formula & system & theory & remark & net spin on all the B atoms [electrons] & net spin on all the C atoms [electrons] & net spin on all the Mg atoms [electrons] & net spin on all the N atoms [electrons] \\
\hline
cubic BN & C–Mg complex (CB–MgB), q = -1, S = 1/2, approximately C1 symmetry & DD-PBE0 on HSE06 geometries & this charge is never the stable one & 0.17 & 0.56 & 0.01 & 0.27 \\